Calculated properties

Q: What does r2SCAN on r2SCAN+rVV10 geometries give for a surface Zr atom (bonded to 6 O, and to Cl of the adsorbate; 1.1 Å below the adsorbate-free surface's top heavy atom) beside reacted SiMe3Cl (split into C3H9Si (on O) and Cl (on Zr)) on hydroxylated m-ZrO2(001) slab with 7.5 bridge-bonded OH per nm² of surface (at a coverage of 0.93/nm²) (remark: other products may be lower)?
A: The Bader charge on Zr in the ground state is 2.64 e and the Bader charge on Zr in the core-hole state, including the charge of the hole is 2.68 e.